Computed values

GW (G0W0 from r2SCAN) run on YSeH (space group P-6m2) finished: theoretical smallest direct gap = 3.191 eV, median optical transition energy = 6.435 eV
HSE run on BaSiOSe2 (space group P212121), on the lattice of SrSiOSe2 finished: theoretical smallest direct gap = 3.879 eV, Hill-averaged shear modulus GH = 18.53 GPa, Hill Young's modulus EH = 47.95 GPa, ν_VRH = 0.294, longitudinal wave speed cL in a polycrystal = 3.688 km/s, polycrystalline shear wave velocity = 1.993 km/s
AK13 run on monoclinic In3Al2Ga2Sb2As5 (space group Cm) finished: theoretical smallest direct gap = 0.771 eV
optB88-vdW run on LaAuO2 (space group Pnnm), +1.5% biaxial strain in the (010) plane, other dimensions held finished: theoretical smallest direct gap = 2.491 eV